With PBEsol, we obtain for an O-on-N substitution (next to 6 Sc) in Y₂Sc₃N₅ (I4/mmm, #139) (doped with 20% oxygen) a lattice parameter a of 3.289 angstrom, a lattice parameter c of 22.97 angstrom, a doped-site bond distance d_avg, averaged over the 6 nearest neighbours of 2.299 angstrom and a relative change in volume per atom of -0.869 %.
Calculations on a 2D sheet of ordered InTe₀.₅Se₀.₅ (P3m1, #156) (1L) with PET-MAD-S 1.6+D3(BJ) (machine-learned potential) yield a cleavage energy Ecl of 0.3 J m⁻².
With PBEsol, we obtain for YScInN₃ (I4mm, #107) an elastic tensor component C13 of 123.3 GPa, an elastic tensor component C33 of 279.4 GPa, an elastic tensor component C44 of 115.5 GPa, a VRH Poisson's ratio of 0.245, an aggregate compressional wave velocity VP of 7.201 km s⁻¹ and a shear sound speed (polycrystalline) of 4.185 km s⁻¹.
Calculations on a 2D sheet of BiTaSe₄ (Cm, #8) (2L) with PBE+D3(BJ) yield an average nearest-neighbor distance of 2.628 angstrom, a z_max − z_min of the atomic positions of 9.759 angstrom and an average layer spacing d_avg of 6.233 angstrom.
Calculations on As substituting for O (site 1 of 3) in Ba3Zr2O7 (I4/mmm) (1 in 14) with PBEsol (remark: doubtful: the moment doesn't fit the electron count, so bands are partly filled on this k-mesh) yield a total spin magnetic moment of the cell of 0.873 Bohr magnetons and a max. atomic spin moment ms of 0.294 Bohr magnetons.
With r²SCAN, we obtain for ordered Ag₂Se₀.₅Te₀.₅ (Pc, #7) a volume per atom of 22 Å³ per atom.
With SevenNet-l3i5+D3(BJ) (machine-learned potential), we obtain for ordered Ge₀.₅Si₀.₅O₂ (C2, #5) a volume per atom of 15 Å³ per atom.
Calculations on a Nb-on-Ta substitution in TiTaAl₄ (Amm2, #38) (substitution level 1/6) with r²SCAN yield an electronic density of states near the Fermi level (within about 0.4 eV) of 0.402 states/eV per atom.
Calculations on neutral antisite Mg on the Zn sublattice (site 5 of 5) in MgZn₅O₆ (Cm, #8) (24-atom cell, chemical potentials of the pure elements) with PET-OMat-S (machine-learned potential) yield a ΔEf of -2.4 eV.
With r²SCAN+rVV10, we obtain for a (100) slab of Cu₃In₂AlO₆ (C2/m, #12) (5.1-Å-thick slab) (remark: doubtful: it includes the strain energy of another functional's geometry) a surface energy per unit area of 1.6 J m⁻².
With PBEsol, we obtain for a neutral missing Mn atom in MnPtSb (F-43m, #216) (24-site supercell) a mean radial shift ⟨Δr⟩ of the defect's first neighbours (negative if inward) of 0.074 angstrom and a displacement d_max of the most displaced host atom of 0.074 angstrom.
With PBE+D3(BJ), we obtain for InGaZnO₄ (R3m, #160) (remark: doubtful: it includes the strain energy of another functional's geometry) a formation energy of -1.7 eV atom⁻¹.
With r²SCAN+rVV10, we obtain for Ta₃Sn (Pm-3n, #223) a calculated bandgap energy of 0.0 eV. As measured, it has a band gap of 0 eV (A15, a metal, no gap).
With PBEsol, we obtain for a Se-on-B substitution in HfTiBN (R3m, #160) (doped with 14.3% selenium) an electronic density of states near the Fermi level (within about 0.4 eV) of 0.263 states/eV per atom.
Calculations on a (100) slab of HfSi₂ (Fddd, #70) (6.3-Å-thick slab) with PBEsol yield an average nearest-neighbor distance of 2.551 angstrom, a height difference between the highest and lowest nuclei in the film of 4.903 angstrom and a minimum nearest-neighbour distance of 2.489 angstrom.
Calculations on the (110) surface of In (Im-3m) (10.8 Å film) with SevenNet-0 (machine-learned potential) yield a surface energy per unit area of 0.2 J m⁻². Experiment gives In (I4/mmm) a mean surface energy of 0.63 J/m² (generally measured just below melting point).